{"formula": "Fe2Ir2Rh2Pt3", "sg": "Cm", "xc": "r2SCAN", "remark": "not the ground state; doubtful: it includes the strain energy of another functional's geometry", "mixing enthalpy with respect to C2/m Fe2Ir4Pt3 and C2/m Fe2Rh4Pt3 [meV atom⁻¹]": 0.021}